r2SCAN gives Σ3 (111)[1-10] symmetric tilt grain boundary of CsCl-structured NiAl with substitutional Ru on Al sites (3.52 solute atoms per nm²) a minimum Ru-Ni distance of 2.61 Å, a minimum Ru-Al distance of 2.81 Å, a Bader charge of the Ru solute of -0.60 e and a change in grain boundary normal expansion with respect to the clean boundary of -0.05 Å.

optB88-vdW//rev-vdW-DF2 predicts that the reaction Ru(C2H5)Cp(CO)2* + O* → Ru(C2H4)Cp(CO)2* + OH* on Ru(0001) precovered with 7.5 O per nm² (1.59 nm² cell) (remark: the same calculation in rev-vdW-DF2 missed its lab check on clean surfaces' barriers; an adsorbed state may be short-lived) has a transition-state energy relative to the separately adsorbed reactants of 1.92 eV.